First-principles data

At the PBE level, the MoSi2-type Ti₂Zn(110) surface (film thickness 6.4 Å) shows an E_vac − EF of 4.18 eV. At the PBE level, the orthorhombic platinum silicide(100) surface (film thickness 11.2 Å) shows an E_vac − EF of 4.99 eV. In experiments on PtSi (Pnma), the work function is 5.4 eV (300 K). At the r2SCAN level, the dinickel boride(101) surface (I4/mcm, No. 140) (film thickness 8.0 Å) shows an E_vac − EF of 4.86 eV. At the PBEsol level, the (0001) surface of Ag3Cd (P63/mmc) (4.8 Å film) shows an E_vac − EF of 4.52 eV. At the r2SCAN level, the LaBi₃(111) surface (Pm3̄m, No. 221) (film thickness 8.7 Å) shows an E_vac − EF of 3.86 eV. According to r2SCAN, the (11-20) surface of HfTaN2 (P-6m2) (4.5 Å film) has an E_vac − EF of 4.14 eV. According to r2SCAN, the LiZrNbCu(010) surface (Pmm2, No. 25) (film thickness 15.2 Å) has an E_vac − EF of 3.93 eV. According to PBE, the L12 Au₃Cu(111) surface (film thickness 6.9 Å) has an E_vac − EF of 5.24 eV.